Computed values

With r2SCAN+rVV10, we obtain for barium gallium arsenide (BaGaAs) (space group Cm) an atomic volume of 28 Å3/atom. With r²SCAN, we obtain for intermetallic Cu$_{4}$AuZn$_{8}$ (space group I4/mmm) (remark: metallic, and in good metals electrons carry most of the heat) a B/G of 2.13, a v$_{l}$ of 4.45 km s⁻¹, a shear sound velocity of 2.39 km s⁻¹, an average speed of sound of 2.67 km s⁻¹, a Debye temperature θ$_{D}$ of 333 K and a theoretical minimum κ$_{L}$ of 0.90 W/m-K.